Calculated properties

Calculations on NaMgN (Pbcm) with r2SCAN yield a lowest exciton binding energy including phonon screening of 0.0088 eV, a radius of the lowest excitonic state with phonon screening of 29.3 Å, a relative reduction in the lowest exciton's binding energy due to phonon screening of 90 % and an energy below which phonons contribute 90% of the ionic screening of 72 meV.